Computed values

[rev-vdW-DF2] gaseous Ni(C4H10O2PS2)2 (C4H10O2PS2 has SMILES CCOP(=S)([S-])OCC), from the crystal with space group P21/c, 2 formula units per primitive cell: lowest harmonic frequency ω_min = 8 cm^-1
[rev-vdW-DF2] gaseous Mg(C5H5)2, derived from a hypothetical crystal (space group P21/c, 2 formula units per primitive cell) with the packing of the Fe analogue: lowest harmonic frequency ω_min = 7 cm^-1